Al diffusion along the (101̄2)[12̄10] symmetric tilt grain boundary in hcp Ru
functional: r2SCAN meta-GGA
remark: this method missed its lab check
relative energy of substitutional Al, referenced to the most stable Al state there: 0.00 eV
energy of the Al–vacancy complex on Ru sites above the most stable Al configuration there: 1.38 eV
energy difference between the Al interstitial or interstitialcy and the most stable state of Al there: 3.83 eV